DFT results

At the r²SCAN level, GaSi₂PO₂N₄ in P2₁ shows a formation energy per atom of -1.46 eV atom⁻¹.

According to HSE06, ZrSnO₄ in Cmmm (temperature: 300) has a c-axis lattice thermal conductivity at 300 K from the Boltzmann transport equation with HSE06 of 40.67 W m⁻¹ K⁻¹.

At the HSE06 level, LiBaSb in P6₃/mmc shows an assured m*_DOS,e (HSE06) of 1.06 m₀, a smallest HSE06 direct gap between the first and second conduction bands near the band edge (up to 5 eV) of 0.38 eV and a HSE06-calculated limited DOS effective mass of electrons of 1.06 m₀.

According to HSE06, Al₄GeSiTe₂ in Cm has a calculated band gap of 0.64 eV.

According to r²SCAN, NiRuSi4 in P4/mmm has a bulk modulus B0 of 171 GPa.

According to r²SCAN, Zr₃TiPt₂N in Fd3̄m has a bulk modulus B0 of 195 GPa.

According to HSE06, Ca₄ZnAl₂Si₃Te₂ in P6₃/mmc has a calculated band gap of 0.00 eV.

At the r²SCAN level, SrGe₃Si₄ in R3̄m shows a bulk modulus B0 of 73 GPa.

At the r2SCAN+D4 level, CdCN₂ in P6₃/mmc shows a density of 4.85 g/cm3 and a formation energy ΔEcp relative to the most competing phases of -27 meV per atom.

According to r²SCAN, tetragonal gamma-LiAlO₂ has a r2SCAN electronic dielectric constant of 2.61.

At the r2SCAN+rVV10 level, MgBe₄Se₅ in Cmc2₁ shows a bulk modulus B0 of 73 GPa.

At the r2SCAN+rVV10 level, Sc₂O in Pn3̄m shows a modulus of rigidity (G) of 33 GPa and a Young's modulus E of 90 GPa.

According to LDA, LaRh₃SiB in P6̄m2 has a magnetic moment per atom of 0.00 Bohr magnetons per atom.

According to r²SCAN, BaCaMgWN₄ in P2₁/c has a calculated smallest valence-to-conduction band separation at the same k-point of 2.47 eV.

At the Meep, on r2SCAN with the gap of HSE06 level, TlBiO₂ in I4̄ shows a wire-grid extinction ratio (ER) at λ = 248 nm of 38.3 dB and a TM transmittance of the wire-grid polarizer at 248 nm of 44 %.

According to r²SCAN, LiAg₂AuSi₂P₄ in C2 has a modulus of rigidity (G) of 40 GPa and a Young's modulus E of 104 GPa.

According to r²SCAN, CaNiCuP₂(102) surface in P4/nmm (no spin) has an E_vac − EF of 4.14 eV.

At the a learned potential, harmonic, on a structure that the potential relaxed and DFT didn't level, WSiO₅ in P4/n shows a lowest zone-center optical phonon frequency (MLIP, imaginary shown as negative) of 93 cm⁻¹, a ML-potential frequency of the top Gamma-point phonon excluding the LO shift of 1143 cm⁻¹, a MLIP-predicted frequency of the softest cell-doubling mode (negative for an unstable mode) of 73 cm⁻¹, a largest imaginary phonon frequency from a machine-learning potential (given as negative, 0 if none) of 0 cm⁻¹, a maximum phonon frequency (machine-learning potential) of 1193 cm⁻¹ and an average phonon frequency from a machine-learning interatomic potential of 486 cm⁻¹.

At the HSE06 level, K₂NaMoO₃F₃ in R3 shows a calculated smallest valence-to-conduction band separation at the same k-point of 5.37 eV.

At the r²SCAN level, CaCeNb₂O₈ in C2 shows a density of 5.44 g/cm3 and a cohesive energy (E_coh) of 6.73 eV atom⁻¹.

At the r²SCAN level, MgTiAs₂O₈ in Cmm2 shows a r2SCAN electronic dielectric constant of 4.74.

According to r²SCAN, Li3MgPd2H12 in P-4m2 has a density of 3.12 g/cm3, a formation energy ΔEcp relative to the most competing phases of 79 meV per atom, a cohesive energy (E_coh) of 2.56 eV atom⁻¹ and a D(EF) of 0.09 per eV per atom.

According to HSE06, GaNb₃S₆ in Cm has a density of 4.67 g/cm3 and a formation energy ΔEcp relative to the most competing phases of 77 meV per atom.

According to r2SCAN+rVV10, the (001) surface of Sr7Bi3O2 in I4/mmm has a surface energy σ of 0.46 J/m².